DFT results

r²SCAN predicts that HoAlSn [Cmcm] has an energy of formation of -0.54 eV/atom. r²SCAN gives tetragonal SrCuSi3 [I4mm, #107] a density of 4.36 g/cm³, a cohesive energy of 4.22 eV/atom and a states at Fermi level of 0.19 per eV per atom. r²SCAN gives cubic ScIr3H [Pm-3m, #221] an energy of formation of -0.49 eV/atom. r2SCAN+rVV10 gives monoclinic CsAgS3 [C2/c, #15] a density of 4.12 g/cm³ and a cohesive energy of 3.19 eV/atom.